- As2Sb2SeTe2S3, sheet: PBEsol+D3(BJ) (remark: doubtful: it includes the strain energy of another functional's geometry) mixing enthalpy ΔH_mix with respect to As2Sb2SeTe5 and As2Sb2SeS5 in the same 2D structure 48.34 meV atom⁻¹